DFT results

With HISS, we obtain for V_Si near the SiO<sub>2</sub>/Si<sub>0.75</sub>Ge<sub>0.25</sub>(001) interface (Si<sub>0.75</sub>Ge<sub>0.25</sub> pseudomorphic to Si) (2.0 Å into the Si0.75Ge0.25 from interface 2, at a site bonded to 4 Si) (remark: one site in one model; one charge is only metastable; a nearby site is lower; a lower state of another sort isn't counted; includes a wider rearrangement of the stack; the carrier is trapped on other atoms nearby; not converged with the cell's size; the same calculation in HSE06 missed its lab check) a transition level above valence band of Si0.75Ge0.25 (+2/+1) of -0.11 eV. Calculations on interstitial H near the interface of HfO2/SiO2 on Si0.75Ge0.25(001) strained to Si (0.7 Å into the amorphous SiO2 from interface 4, the lower (001) face of Si0.75Ge0.25 against SiO2, bonded to 1 O at charge +1, bonded to 1 Si at charge -1) with DFT (r2SCAN) (remark: one site in one model; one charge is only metastable; not converged with the cell's size; its depth differs with its charge; the same calculation in HSE06 missed its lab check) yield a transition level above valence band of Si0.75Ge0.25 (+1/-1) of -0.12 eV. With TASK, we obtain for a missing germanium atom near the interface of pseudomorphic Si<sub>0.75</sub>Ge<sub>0.25</sub> on Si(001) (4.9 Å into the Si0.75Ge0.25 from interface 1, at a site bonded to 1 Ge + 3 Si) (remark: one site in one model; one charge is only metastable; the same calculation in HSE06 missed its lab check) a transition level above valence band of Si0.75Ge0.25 (+2/+1) of -0.32 eV and a transition level above valence band of Si0.75Ge0.25 (+1/0) of -0.31 eV.